Calculated properties

Compound & Space group & Case & Theory & Remark & Result \\
\hline
Mo(CO)6* → Mo(CO)5* + CO* on tetragonal MoSi2(112) (Si-terminated) with 4.8 CH3/nm² preadsorbed & - & 1.65 nm² cell & harmonic transition-state theory on optB88-vdW//rev-vdW-DF2 & the same calculation in rev-vdW-DF2 missed its lab check on clean surfaces' barriers; the surface itself rearranges; the layer rearranges into a higher form than its reference, and a lower one may exist; may be too fast, as any rise to the separated fragments isn't counted & log10 of the forward rate coefficient in s⁻¹ at 200 °C -16.2; log10 of the forward rate coefficient in s⁻¹ at 300 °C -11.6; log10 of the forward rate coefficient in s⁻¹ at 400 °C -8.3; log10 of the reactive sticking coefficient at 300 °C, neglecting site blocking by the layer -24.3 \\
aqueous [Ce(H2PO4)2(H2O)7]²⁺ & - & tricapped trigonal prismatic, singlet, ligand bound by 2 phosphoryl O, protonated at phosphoryl O ×4; ligand, in any protonation state: phosphate & B3LYP-D4/C-PCM with no outer waters & - & shortest Ce–O(phosphoryl) bond length 2.195 Å; longest Ce–O(phosphoryl) bond length 2.224 Å; minimum Ce–O(H2O) bond distance 2.488 Å; longest Ce–water bond distance 2.641 Å \\
α-aluminium oxide & - & defect pair of Ca substituting for Al and C substituting for Al, charge -3, spin 1/2, about C1 symmetry, nucleus: Al with 3 O at 1.77 to 1.86 Å and 1 C at 2.04 Å, 2.04 Å from the atom with the most spin & r²SCAN on HSE06 geometries & the isotropic part lacks core polarization & ²⁷Al isotropic hyperfine coupling constant 18.2 MHz; ²⁷Al dipolar hyperfine coupling b (A∥ = a_iso + 2b) 3.36 MHz \\
polar orthorhombic (Pca21) Hf0.5Zr0.5O2 with Er on 6.25% of the cation sites and compensating vacancies on 1.56% of the O sites & - & (001) film at +2% biaxial strain, one quasi-random Hf15Zr15Er2O63 cell, lowest unconstrained path found for polarization reversal in 32 formula units & GGA-PBEsol & not checked against measurements; the path passes a structure below both polar states; may be too low; its saddle is one of uniform reversal & polarization reversal barrier 10.3 meV per formula unit \\
rutile (titania) & - & Tc substituting for Ti, net spin 3 μB at charge 0 and 2 μB at charge -1 & DD-r²SCAN & depends on the cell's size & (0/−1) acceptor level above the valence band 3.06 eV; (0/−1) acceptor level below the conduction band 0.42 eV \\
bare monoclinic HfO2(-111) & - & reaction ZrCp(NMe2)3 → Zr(C5H5)(NMe2)2* + NMe2* (dissociative adsorption), 1.31 nm² cell & r²SCAN+rVV10 & - & d(Zr–O) at the TS (bond formed) 2.01 Å; d(N–Hf) at the TS (bond formed) 2.27 Å; d(Zr–N) at the TS (bond cleaved) 3.31 Å; lower bound on the TS imaginary frequency 27 cm-1 \\
amorphous indium gallium oxide with an atomic In:Ga ratio of 1:1 & - & Ga atom (bonded to 5 O; 3.04 Å from the defect) at interstitial H (charge +1; as a hydroxyl; nearest metals Ga at 2.4 Å, In at 2.6 Å, In at 2.6 Å, In at 2.7 Å and In at 2.9 Å) & r²SCAN & such values missed their lab check; a learned potential made the glass & ⁷¹Ga QCC (C_Q) -15.1 MHz; quadrupolar asymmetry parameter ηQ 0.53 \\
gaseous Sc(NH2)(NEtMe)2 & - & name: amidobis(ethylmethylamido)scandium & ωB97M-V//ωB97X-D3(BJ) & - & E(cation//rearranged cation) − E(cation//neutral) -0.72 eV \\
gaseous ZnCl(OPh) & - & name: chloro(phenoxo)zinc & binary-encounter-Bethe (BEB) theory on G0W0 levels//ωB97X-D3(BJ) & not checked against measurements & peak position of the electron-impact ionization cross section 78 eV \\
amorphous Ga-Zn oxide (Ga:Zn = 1:5) & - & Ga atom (bonded to 4 O; to 5 O without the defect; 2.47 Å from the defect) at an O vacancy with one H 2.6 Å away (charge -1; as H on metal; the missing O was bonded to 1 Ga and 2 Zn; the metals nearest to the vacant site are Zn at 1.4 Å, Zn at 1.5 Å, Zn at 1.8 Å, Ga at 2.5 Å and Zn at 2.9 Å) & LAK on r²SCAN geometries & such values missed their lab check; a learned potential made the glass; it may ionize in a larger cell; metals trap two of the electrons, and in HSE06 such forms are almost never as stable as charge +1 & ⁷¹Ga QCC (C_Q) 16.7 MHz \\
amorphous InGaZnO4 cooled from the melt at 3 K/ps & - & O vacancy holding one H (charge 0; as H on metal; the missing O was bonded to 2 In and 1 Zn; nearest metals In at 1.9 Å, In at 2.1 Å, Zn at 2.1 Å, Ga at 3.3 Å and Zn at 3.4 Å) & HSE06 on r²SCAN geometries & not checked against measurements; a learned potential made the glass; it may ionize in a larger cell; this form is never the stable one in HSE06 & root-mean-square width of the entire electron spin resonance spectrum arising from indium, gallium and hydrogen hyperfine interactions 426.0 mT; RMS field spread σB of the whole In, Ga and H EPR hyperfine pattern about its center of gravity (largest single-nucleus contribution excluded) 173.0 mT; normalized participation ratio of the spin density (~170-atom cell) 0.048 \\
BN & F-43m & Co on B's site, net spin 2 μB at charge 0 and 3 μB at charge -1 & HISS & from an extrapolated curve; such barriers missed their lab check, and real ones can be far lower & classical hole capture barrier at charge -1 from the configuration coordinate diagram 1.49 eV \\
CH3C(CH)CH2 adsorbate on Al/Cu-terminated θ-phase CuAl2(101) & - & - & optB88-vdW//rev-vdW-DF2 & the same calculation in rev-vdW-DF2 missed its lab check & reaction energy of formation from gaseous CH4 and gaseous H2 3.41 eV \\
NH2/NH-terminated β-Si3N4(0001) (6.0 NH2 nm⁻², 6.0 NH nm⁻²) & - & band of the wag of NH2 bonded to Si (one mode per cell) at the reacting site before the step N-H* + N-Hf(NH2)3* → (N)2Hf(NH2)2* + NH3 (earlier: HfCl4 binds at N-H and loses Cl as HCl, then NH3 replaces the grafted group's Cl with NH2, releasing HCl (three times)), 1.5 nm² cell & GGA-PBEsol & such values missed their lab check in r2SCAN+rVV10; less sure, as it couples to atoms that were held & harm. freq. 744 cm-1 \\
amorphous gallium zinc oxide with an atomic Ga:Zn ratio of 1:2 & - & O atom (neighbours Ga at 1.91 Å (which has 4 O), Zn at 2.01 Å (3 O), Zn at 2.01 Å (4 O), Zn at 2.01 Å (4 O); 2.94 Å from the defect) at an O vacancy holding one H (charge +1; as H on metal; the missing O was bonded to 1 Ga and 3 Zn; nearest metals Zn at 1.7 Å, Zn at 2.3 Å, Zn at 2.5 Å, Zn at 2.6 Å and Ga at 3.3 Å) & r²SCAN & such values missed their lab check; a learned potential made the glass; includes a lasting rearrangement of the glass & NQCC C_Q for ¹⁷O 2.13 MHz; quadrupolar asymmetry parameter ηQ 0.75 \\
one adsorbed cobalt atom at a step with a triangular microfacet (B type) on the (0001) surface of osmium & - & - & transition-state theory on PBEsol with r²SCAN+rVV10's prefactor & the same calculation in r2SCAN+rVV10 missed its lab check on barriers & k_edge per path for hopping along the step foot (T = 25 °C) 820 s⁻¹; k_edge per path for hopping along the step foot (T = 100 °C) 65000 s⁻¹; k_edge per path for hopping along the step foot (T = 250 °C) 9.5e+06 s⁻¹; k_edge per path for hopping along the step foot (T = 400 °C) 1.5e+08 s⁻¹ \\